Simulation summary

gas-phase reaction [In(SiH3)3]2 → 2 In(SiH3)3
functional: ωB97M-V//PBE0-D3(BJ)
remark: not checked against measurements
Gibbs energy of reaction at 298 K and 1 bar: 16 kJ/mol

the gas-phase reaction Cr(CO)5(NMe3) → Cr(CO)5 + NMe3
functional: ωB97M-V//PBE0-D3(BJ)
remark: this method missed its lab check
Gibbs energy of reaction at 298 K and 1 bar: 72 kJ/mol
Gibbs energy of reaction at 500 K and 1 bar: 38 kJ/mol
Gibbs energy of reaction at 700 K and 1 bar: 4 kJ/mol